First-principles data

Mg2HgO3 (space group P-1); r2SCAN+rVV10; formation energy from the elements: -2.1 eV per atom
C1 O3 Sr1 (space group No. 194); HSE06; calculated min. direct gap: 5.04 eV; calculated E_gap with SO coupling: 5.04 eV